| compound | symmetry | system | theory | remark | change in rigid work of separation per Al atom relative to the pure crystal [eV] | critical stress σ_c for rigid cleavage, estimated at the r²SCAN peak-stress opening [GPa] | estimated change in peak cohesive stress (σ_max − σ_max,pure)/σ_max,pure at the r2SCAN peak-traction opening [%] |
|---|---|---|---|---|---|---|---|
| cubic CoSi2 | Fm-3m | (111) cleavage through a layer of substitutional Al on Co sites, fluorite (C1) structure, 2.05 Al atoms/nm², i.e. 1 per 4 primitive cells of the cleavage plane, no net charge in the cell, fracture between atomic planes separated by 1.53 Å, both surfaces terminated by Si | RPBE on rescaled r2SCAN geometries | not checked against measurements | -0.59 | 24.7 | -2.0 |